Calculated properties

With RPBE//r2SCAN+rVV10, we obtain for the removal of one surface atom as SiCl3(g) on 4H-SiC(0001), with one H on each top Si atom, after adsorbing 6.1 HCl per nm² (0.98 nm² cell) (remark: not checked against measurements; a rebuilt layer, which a real surface needn't reach; an upper bound; on the hexagonally stacked one of this polytype's two terraces) a ΔE_removal at the most favorable site found, with any ligands drawn from the surface of 2.58 eV. With rev-vdW-DF2//r2SCAN+rVV10, we obtain for the removal of one surface atom as AuF2(g) on Au(100) + 8.9 F/nm² (adsorbed on the bare surface) (surface area of 1.34 nm² per cell) (remark: not checked against measurements; a rebuilt layer, which a real surface needn't reach; an upper bound) a ΔE_removal at the most favorable site found, with any ligands drawn from the surface of 2.36 eV. With RPBE//r2SCAN+rVV10, we obtain for the removal of one surface atom as LaF3(g) on fluorinated hexagonal La2O3(0001) model with F, restructured, after 5.0 O per nm² were each replaced by 2 F (surface area of 1.20 nm² per cell) (remark: not checked against measurements; an upper bound) a ΔE_removal at the most favorable site found, with any ligands drawn from the surface of 2.58 eV. With RPBE//r2SCAN+rVV10, we obtain for the removal of one surface atom as AlO(g) on initially bare NiAl(110), after adsorbing 26.0 O per nm² (0.92 nm² cell) (remark: not checked against measurements; a rebuilt layer, which a real surface needn't reach; an upper bound; its electronic state is in doubt) a ΔE_removal at the most favorable site found, with any ligands drawn from the surface of 6.82 eV.